First-principles data

1. ordered Ga₀.₇₅Al₀.₂₅P (space group No. 215), boron interstitial (Bᵢ), an ordered alloy: HSE06 (remark: a lower state may be missing; a further charge may be stable; this method missed its lab check) lowest thermodynamically stable charge state -1 e
2. AlSb (space group No. 216), aluminum-site calcium (CaAl): r²SCAN+rVV10 with HSE06 band edges (remark: this method missed its lab check) lowest thermodynamically stable charge state -1 e
3. BiSbTe₃ (space group No. 10), bismuth-site tungsten (WBi), an ordered alloy: HSE06 (remark: this method missed its lab check) lowest thermodynamically stable charge state 0.00 e
4. 3R-MoS₂, molybdenum-site cerium (CeMo): r²SCAN+rVV10 with HSE06 band edges (remark: not checked against measurements) lowest thermodynamically stable charge state -2 e
5. α-GeTe (space group R3m), interstitial Al: HSE06 (remark: a lower state may be missing; the guest may have taken a host atom's site; this method missed its lab check) lowest thermodynamically stable charge state -1 e
6. ZrSiO4 (space group I41/amd), Mn on Si's site: HSE06 (remark: this method missed its lab check) lowest thermodynamically stable charge state -2 e
7. m-HfO₂, silicon interstitial (Siᵢ): r²SCAN with HSE06 band edges (remark: a lower state may be missing) lowest thermodynamically stable charge state -2 e
8. γ-InSe (space group No. 160), gold interstitial (Auᵢ): HSE06 (remark: a lower state may be missing; a charge may not be stable; this method missed its lab check) lowest thermodynamically stable charge state -1 e